the gas-phase ion-pair formation e⁻ + BF(OH) → B(OH)⁺ + F⁻ + e⁻
functional: r2SCAN-D4//ωB97X-D3(BJ)
remark: not checked against measurements
0 K thermochemical limit for the reaction: 11.50 eV

isolated neutral Mg–Sb atom pair, lowest electronic state found, head-on collision, by centre-of-mass energy
functional: scalar-relativistic LDA
remark: not checked against measurements
turning-point distance for a collision energy of 1000 eV: 0.526 Å